First-principles data

ωB97M-V//ωB97X-D3(BJ) gives the gas-phase EI fragmentation pathway SnCl(NH$_{2}$)$_{3}$ + e⁻ → [SnCl(NH$_{2}$)$_{2}$]⁺ + NH$_{2}$ + 2e⁻ (remark: not checked against measurements) a thermochemical threshold energy at 0 K of 10.37 eV.